Compound, Case, Method, Remark, Force constant k of the Mn–C stretch (3 nearest C atoms) [eV/Å²], Mn–C stretching force constant for the 4th nearest C atom [eV/Å²]
zincblende CSi, "Mn_Si center, charge state 0, 3 unpaired spins", r2SCAN, "rough, as its electronic state depends on the k-points; rough, as an atom is too loosely held to be harmonic; sensitive to a small gap between the defect's levels", 9.3, 8.9